First-principles data

Q: What does HSE06-D3(BJ)//r2SCAN+rVV10 give for the reaction N-SiH2(NEt2)* + NH2 → N-SiH(NH2)(NEt2)* + H (ligand's substitution by a radical; following N-H* + SiH2(NEt2)2 → N-SiH2(NEt2)* + HNEt2; the grafted Si is bonded to one NH of the surface) on β-Si3N4(0001) with 6.0 NH2 and 6.0 NH per nm² (1.50 nm² cell) (remark: not checked against measurements; a barrierless path may exist; a higher saddle may lie on the way; a lower path may exist)?
A: The energy of the transition state above the separated reactants is 0.04 eV and the reverse barrier from the adsorbed products is 0.90 eV.

Task: estimate the r2SCAN+rVV10 result for Pb single atom on pristine 1H-phase MoSe2 monolayer, free-standing (adatom binding site, substrate supercell of 81 atoms).
Answer: highest occupied eigenvalue aligned to the electrostatic vacuum potential on the atom's side -4.47 eV and LUMO energy relative to the vacuum level on the atom's side -3.87 eV